Within GGA-PBEsol, the (010) surface plane of Ca2GeS4 [Fddd] (film thickness 12.1 Å) is found to have a calculated band gap Eg of 2.14 eV.
Sn3S5Se [Cm] was studied in r²SCAN+D3(BJ) (remark: doubtful), where its effective mass of electrons equals 0.42 m_e.
Within HSE, the (10-10) surface plane of NaICl2 [P63/mmc] (film thickness 15.2 Å) is found to have a surface energy of 0.07 J/m2.
Within r²SCAN, Pt substituting for Ag in Pd5AgP [P4/mmm] (1 in 4) is found to have a substitution energy E_sub of 0.04 eV.